At the DFT (r2SCAN) level, SrPd2Sn (space group P63/mmc) shows a volume of 24 Å³ per atom.
At the DFT (r2SCAN) level, Bi4Si3S12 (space group I-43d) shows a volume of 25 Å³ per atom.
At the DFT (PBEsol) level, Ir3AlSi3 (space group P41) shows a volume of 15 Å³ per atom.
According to DFT (r2SCAN), CsRh3O6 (space group Cmcm) has a volume of 17 Å³ per atom.
According to r2SCAN+U, ordered Mg1.5Cd0.5VF6 (space group Cmm2) has a volume of 12 Å³ per atom.
According to DFT (r2SCAN), Pd13Ge2 (space group P-1) has a volume of 15 Å³ per atom.
At the r2SCAN+D4 level, Hg3Bi2Sb2 (space group R3m) shows a volume of 30 Å³ per atom.
According to r2SCAN+D4, ZnP2O6N2H6 (space group P-3) has a volume of 9 Å³ per atom.